Task: estimate the transition-state theory on RPBE//r2SCAN+rVV10 result for the reaction O-Ga(NMe2)2* + H → O-Ga(NMe2)* + HNMe2 (ligand's removal by a hydrogen atom; following O-H* + Ga(NMe2)3 → O-Ga(NMe2)2* + HNMe2; the grafted Ga is bonded to one O and one OH of the surface) on α-cristobalite SiO2(101) with 4.9 single silanols per nm² (1.63 nm² cell) (remark: not checked against measurements; the saddle may be that of another motion).
Answer: log rate (base 10, s⁻¹ per free site) with the gas at 1 Torr as the initial state, at 100 °C 2.6, log rate (base 10, s⁻¹ per free site) with the gas at 1 Torr as the initial state, at 200 °C 3.2, log rate (base 10, s⁻¹ per free site) with the gas at 1 Torr as the initial state, at 300 °C 3.6 and log rate (base 10, s⁻¹ per free site) with the gas at 1 Torr as the initial state, at 400 °C 3.8

Task: estimate the transition-state theory on rev-vdW-DF2//r2SCAN+rVV10 result for the reaction Si2H6(g) → SiH3* + SiH3* (dissociative adsorption; SiH3 goes to the In atom and SiH3 to the As atom) at a threefold atom at the trench's edge and the dimer atom that it bears (bare In and bare As) on clean InAs(001)-β2(2×4) (2.96 nm² cell) (remark: r2SCAN+rVV10 missed its lab check on barriers).
Answer: log rate (base 10, s⁻¹ per free site) with the gas at 1 Torr as the initial state, at 400 °C -6.1, log rate (base 10, s⁻¹ per free site) with the gas at 1 Torr as the initial state, at 550 °C -4.6, log rate (base 10, s⁻¹ per free site) with the gas at 1 Torr as the initial state, at 700 °C -3.6, log10 of the rate constant in s⁻¹ from the adsorbed state at 400 °C 1.4, log10 of the rate constant in s⁻¹ from the adsorbed state at 550 °C 3.3 and log10 of the rate constant in s⁻¹ from the adsorbed state at 700 °C 4.7